{"compound": "S4Se6Sn3Ti2", "space_group": "P3m1", "method": "DFT-LDA", "remark": "doubtful: it includes the strain energy of another functional's geometry", "E_f [eV atom⁻¹]": -0.68}
{"compound": "BrClH2O2Rb4", "space_group": "Pm", "method": "r2SCAN+D3(BJ)-ATM", "remark": "doubtful: it includes the strain energy of another functional's geometry", "E_f [eV atom⁻¹]": -1.75}
{"compound": "Cs3LiRb2Sb2", "space_group": "R-3m", "method": "r2SCAN meta-GGA", "E_f [eV atom⁻¹]": -0.59}
{"compound": "Zr2P2O", "space_group": "C2/m", "method": "MACE-MPA-0 (machine-learned potential)", "E_f [eV atom⁻¹]": -1.67}
{"compound": "AgAuTi", "space_group": "I4mm", "method": "AM05", "E_f [eV atom⁻¹]": -0.25}
{"compound": "InMg5", "space_group": "P-62m", "method": "optB86b-vdW", "E_f [eV atom⁻¹]": -0.04}
{"compound": "Al2CuLiSeTe3", "space_group": "P1", "method": "DFT (PBEsol)", "E_f [eV atom⁻¹]": -0.55}
{"compound": "Mo3W5", "space_group": "Cmmm", "method": "PET-OMat-S (machine-learned potential)", "E_f [eV atom⁻¹]": -0.01}
{"compound": "HgMg4O6Zn", "space_group": "C2/m", "method": "BEEF-vdW", "E_f [eV atom⁻¹]": -2.04}
{"compound": "CNNbZr", "space_group": "P4/mmm", "method": "r2SCAN meta-GGA", "E_f [eV atom⁻¹]": -1.27}
{"compound": "Al3As6Ga2Sb", "space_group": "P3m1", "method": "r2SCAN+SOC", "E_f [eV atom⁻¹]": -0.36}
{"compound": "SrCaSn3O8", "space_group": "Cm", "method": "r2SCAN+rVV10", "E_f [eV atom⁻¹]": -2.39}
{"compound": "AuSn2", "space_group": "Pnnm", "experimental value": "AuSn2 (ε, orthorhombic, Pbca): formation enthalpy -42.5 kJ/mol", "method": "r2SCAN meta-GGA", "E_f [eV atom⁻¹]": -0.10}
{"compound": "Au2Sn", "space_group": "I4/mmm", "method": "HSE06 hybrid DFT", "remark": "doubtful: it includes the strain energy of another functional's geometry", "E_f [eV atom⁻¹]": -0.06}
{"compound": "Cd2RhScZn2", "space_group": "Imm2", "method": "mBEEF", "E_f [eV atom⁻¹]": -0.28}
{"compound": "Hg5S4Te", "space_group": "P3m1", "method": "DFT-LDA", "remark": "doubtful: it includes the strain energy of another functional's geometry", "E_f [eV atom⁻¹]": -0.21}